Simulation summary

At the r2SCAN+D3(BJ) level, Ga$_4$S$_4$SeTe (Cm, No. 8) shows a formation enthalpy of -0.64 eV/atom.
According to LDA, Co$_5$Cu (C2/m, No. 12) (remark: doubtful: it includes the strain energy of another functional's geometry) has a formation enthalpy of 0.07 eV/atom.